## Zn2GeSiN4 [P21, no. 4]
DFT-r2SCAN results
density ρ: 5.51 g/cm3
E_hull (compound itself excluded from the hull): 6 meV atom⁻¹
atomisation energy per atom: 4.46 eV per atom

## Sc2Te [C2/m, no. 12]
r2SCAN+rVV10 results
density ρ: 5.06 g/cm3
E_hull (compound itself excluded from the hull): 84 meV atom⁻¹
atomisation energy per atom: 4.51 eV per atom
D(E_F): 0.60 per eV per atom

## TaVO5 [C2/c]
r2SCAN+U results
density ρ: 5.17 g/cm3
E_hull (compound itself excluded from the hull): 31 meV atom⁻¹

## Ca2Zn5Ge [P21/m]
r2SCAN+rVV10 results
density ρ: 5.42 g/cm3
E_hull (compound itself excluded from the hull): 61 meV atom⁻¹
atomisation energy per atom: 2.46 eV per atom
D(E_F): 0.28 per eV per atom

## Co2CuSn [I4/mmm, no. 139]
DFT-r2SCAN results
density ρ: 9.38 g/cm3
E_hull (compound itself excluded from the hull): 190 meV atom⁻¹
atomisation energy per atom: 3.96 eV per atom
D(E_F): 0.57 per eV per atom

## Gd7TmV8F48 [Fm-3m, no. 225]
r2SCAN+U results
density ρ: 3.77 g/cm3
E_hull (compound itself excluded from the hull): 68 meV atom⁻¹

## Zr3Pt3Sb4 [I-43d, no. 220]
DFT-r2SCAN results
density ρ: 10.59 g/cm3
E_hull (compound itself excluded from the hull): 65 meV atom⁻¹
atomisation energy per atom: 5.32 eV per atom

## Y4Si3 [I-43d, no. 220]
revTPSS results
density ρ: 4.38 g/cm3
D(E_F): 0.11 per eV per atom